DFT results

Within r²SCAN, Mg3CdS4 in Pmn21 is found to have a net magnetic moment μ of 0.00 μB/atom.
Mn<sub>3</sub>GaN (manganese gallium nitride) in Pm-3m was studied in r²SCAN, where its net magnetic moment μ equals 0.69 μB/atom.
Within r²SCAN, Gd<sub>4</sub>Ni<sub>3</sub>C<sub>5</sub> in C2/m is found to have a net magnetic moment μ of 0.00 μB/atom.
AuSn<sub>2</sub>P in R-3m was studied in r²SCAN, where its net magnetic moment μ equals 0.00 μB/atom.